Simulation summary

a free-standing (001) film of 6 cation layers cut from tetragonal (P42/nmc) HfO2, indexed on a 3.6 × 3.6 × 5.2 Å cell, 1×2 cell, bare; r2SCAN+rVV10 (remark: not checked against measurements; it may have no barrier to the lower form; only metastable); effective coordination number in cation layer 1 from the surface, averaged over both faces 4.6; effective coordination number in cation layer 2 from the surface, averaged over both faces 5.8; effective coordination number in cation layer 3 from the surface, averaged over both faces 6.3
unsupported 8-cation-layer (010) slab cleaved from ferroelectric o-Hf0.5Zr0.5O2 (Pca21), adsorbate-free, polar along c, Hf and Zr ordered in alternate layers; r2SCAN+rVV10 (remark: not checked against measurements); effective coordination number in cation layer 1 from the surface, averaged over both faces 5.4; effective coordination number in cation layer 2 from the surface, averaged over both faces 6.8; effective coordination number in cation layer 3 from the surface, averaged over both faces 6.8; effective coordination number in cation layer 4 from the surface, averaged over both faces 6.8
a free-standing (110) film of 6 cation layers cut from tetragonal (P42/nmc) ZrO2, indexed on a 3.6 × 3.6 × 5.2 Å cell, with 1 × (O replaced by 2 Cl) on each face per 26 Å² cell; r2SCAN+rVV10 (remark: not checked against measurements; it may have no barrier to the lower form; only metastable); CN_eff (cation layer 1 from the higher-E_vac side) 6.2; CN_eff (cation layer 2 from the higher-E_vac side) 6.8; CN_eff (cation layer 3 from the higher-E_vac side) 6.6; CN_eff (cation layer 4 from the higher-E_vac side) 6.6; CN_eff (cation layer 5 from the higher-E_vac side) 6.5; CN_eff (cation layer 6 from the higher-E_vac side) 6.3